1. InNa$_3$Cl$_6$ (R3): r²SCAN calculated widest gap near the Fermi level 4.336 eV, calculated gap between filled and empty levels 4.336 eV